Simulation summary

With PET-OMat-S (machine-learned potential), we obtain for a Bi_Na× center in AgBi₃Na₂S₆ (space group P1̄) (24-atom cell, from the pure elements) a formation energy of 2.84 eV. Calculations on a Tiᵢ× center in S₄Se₂Sn₂Ti (space group P3m1) (36-atom cell, from the pure elements) with SevenNet-0+D3(BJ) (machine-learned potential) yield a formation energy of -2.81 eV. Calculations on a Si_Ge× center in GeO₆Si₂ (space group C2) (36-atom cell, from the pure elements) with DFT-PBEsol yield a formation energy of -3.46 eV. With PET-OMat-S (machine-learned potential), we obtain for a neutral Pt vacancy in L10 NiPt (space group P4/mmm) (32-atom cell, Pt-rich) a formation energy of 1.69 eV. Calculations on a V_N× center (next to 1 Al, 2 Ga and 1 In) in AlGa₃In₄N₈ (space group P4̄) (32-atom cell, from the pure elements) with DFT-PBEsol yield a formation energy of 3.03 eV. With DFT-PBE, we obtain for a neutral C interstitial in WRuIr2O8 (space group Cmmm) (24-atom cell, from the pure elements) a formation energy of 2.75 eV. Calculations on a Cᵢ× center in 3C-CSi (54-atom cell, C-rich) with PBE+D3(BJ) (remark: doubtful: it includes the strain energy of another functional's geometry) yield a formation energy of 7.00 eV. Calculations on a Cᵢ× center in C₂SiTi (space group R3m) (28-atom cell, from the pure elements) with DFT-PBE yield a formation energy of 2.63 eV.